Simulation summary

- amorphous InGaZnO$_{4}$ generated with a cooling rate of 270 K/ps, Zn atom (bonded to 4 O; 2.83 Å from the defect) at an O vacancy holding one H (charge +1; as H on metal; the missing O was bonded to 2 In and 2 Zn; nearest metals In at 1.9 Å, In at 2.4 Å, Zn at 2.8 Å, Zn at 2.8 Å and Zn at 3.0 Å): r²SCAN (remark: not checked against measurements; a learned potential made the glass; without the cell's charged background, about 0.2 eV higher per unit of positive charge; with the core hole its sign may differ) Zn 1s binding energy shift in the initial-state approximation, relative to the Zn mean in the pristine film -0.18 eV, initial-state Zn 1s core-level binding energy shift relative to the same atom in the defect-free structure 0.26 eV